Compound  Case  Method  Remark  Smallest distance between an sulfur atom and any rhodium atom [Å]  Shortest S–S interatomic distance [Å]  q_Bader(S solute) [e]  Extra boundary-normal displacement of the grains compared with the clean boundary (positive = expansion) [Å]
S at the Σ9 (114)[1-10] symmetric tilt grain boundary in fcc Rh  substituting for Rh, 3.26 solute atoms per nm²  r²SCAN  the solute changed the boundary's structure  2.33  2.69  -0.29  0.04